Relaxed structures from a DFT study of the aqueous cleavage of the Si-N bond of Si(NH2)3-NH2 (a cluster model of silicon nitride) by F⁻; 6 further explicit waters

They can include metastable forms and fragments. Learned potentials proposed many of the starting structures.

The reactants' complex (1 F, 20 H, 4 N, 6 O and 1 Si atoms, charge -1, singlet), relaxed in B3LYP-D4 in a continuum of water:
32
pbc="F F F"
N 0.08 2.489 -1.498
Si -0.627 1.306 -0.451
N -2.241 0.717 -0.649
N 0.344 -0.094 -0.698
N -0.575 2.056 1.112
F -0.043 -2.428 1.076
O 2.159 -1.487 2.061
O 2.774 2.627 -0.33
O -0.501 -1.784 -2.835
O -2.406 -1.289 1.463
O -0.583 -3.913 -0.978
O 2.018 1.306 2.084
H 0.243 2.217 -2.467
H -0.304 3.434 -1.479
H -2.449 0.168 -1.484
H -3.01 1.361 -0.468
H 1.349 0.065 -0.764
H 0.18 -0.896 -0.078
H -0.401 3.06 1.156
H -1.293 1.807 1.792
H 2.866 -1.789 1.472
H 1.321 -1.874 1.677
H 2.618 2.146 0.512
H 1.889 2.635 -0.765
H -0.192 -1.103 -2.186
H -0.581 -2.588 -2.275
H -2.414 -0.611 0.748
H -1.528 -1.734 1.358
H -1.47 -4.271 -0.827
H -0.382 -3.367 -0.165
H 1.083 1.512 1.833
H 2.074 0.322 2.052

The products' complex (1 F, 20 H, 4 N, 6 O and 1 Si atoms, charge -1, singlet), relaxed in B3LYP-D4 in a continuum of water:
32
pbc="F F F"
N 0.68 1.158 0.36
Si -0.052 0.102 -0.845
N 0.932 -1.057 -1.727
N -0.109 -1.361 0.676
N 3.431 -0.642 2.053
F 0.201 1.298 -2.067
O -2.818 -2.251 -1.364
O -1.422 2.886 1.172
O -1.672 0.054 -0.909
O 3.607 -0.84 -0.756
O -2.816 0.259 1.493
O -2.852 2.35 -1.229
H 1.335 1.843 -0.014
H 1.088 0.747 1.197
H 0.805 -1.691 0.998
H -2.481 2.789 -2.008
H -0.611 -1.004 1.493
H -0.632 -2.181 0.36
H 2.63 -1.158 2.426
H 3.529 -0.769 0.233
H 0.756 -2.051 -1.591
H -2.52 -2.538 -2.239
H -0.66 2.287 0.936
H -1.971 2.865 0.359
H 2.672 -0.901 -1.084
H -2.5 1.153 1.716
H 3.322 0.326 2.364
H -2.361 -1.36 -1.213
H 1.025 -0.874 -2.725
H -2.415 0.123 0.584
H -2.379 1.45 -1.18
H 4.258 -1.009 2.53

An intermediate (1 F, 20 H, 4 N, 6 O and 1 Si atoms, charge -1, singlet), relaxed in B3LYP-D4 in a continuum of water:
32
pbc="F F F"
N 1.048 1.594 1.849
Si 1.926 0.492 0.787
N 3.443 0.904 0.061
N 1.135 -1.031 0.385
N 0.985 1.339 -0.758
F 2.704 -0.25 2.14
O -1.622 0.805 2.249
O -1.983 1.516 -0.473
O -2.786 -2.547 -0.433
O 0.401 -0.597 -2.944
O -2.017 -0.65 -1.991
O -1.181 -1.871 1.718
H 0.838 2.522 1.483
H 1.459 1.705 2.775
H 4.309 0.799 0.581
H 3.546 1.554 -0.712
H 1.675 -1.848 0.668
H 0.854 -1.162 -0.586
H 1.052 0.77 -1.615
H 1.354 2.268 -0.978
H -0.666 1.076 2.154
H -1.587 -0.175 2.14
H -1.968 1.226 0.465
H -2.036 0.677 -1.032
H -3.719 -2.385 -0.231
H -2.514 -1.792 -1.079
H 0.724 -1.509 -2.963
H -0.557 -0.655 -2.592
H -0.03 1.459 -0.594
H -2.654 -0.54 -2.712
H -1.781 -2.141 0.982
H -0.354 -1.551 1.257

An intermediate (1 F, 20 H, 4 N, 6 O and 1 Si atoms, charge -1, singlet), relaxed in B3LYP-D4 in a continuum of water:
32
pbc="F F F"
N -0.23 2.033 0.816
Si 0.324 0.647 -0.129
N 1.86 0.735 -0.997
N -0.503 -0.891 0.156
N -0.665 0.948 -1.638
F 1.368 0.201 1.375
O -2.218 1.354 2.651
O 2.175 -1.817 -2.034
O -0.01 -0.067 3.719
O 2.641 -2.207 0.799
O -0.33 -1.214 -3.278
O -3.094 -0.787 1.094
H -0.584 2.814 0.265
H 0.431 2.392 1.504
H 2.681 0.961 -0.439
H 1.865 1.304 -1.842
H -0.722 -1.411 -0.692
H -0.058 -1.531 0.811
H -0.453 -0.371 -2.72
H -0.438 1.821 -2.119
H -2.686 0.62 2.193
H -1.544 1.639 1.966
H 2.149 -0.884 -1.666
H 1.322 -1.849 -2.518
H -0.838 0.401 3.472
H 0.532 -0.002 2.903
H 2.453 -2.251 -0.16
H 2.235 -1.357 1.071
H -1.671 0.98 -1.461
H -0.195 -0.9 -4.184
H -2.151 -0.799 0.734
H -3.644 -0.511 0.346
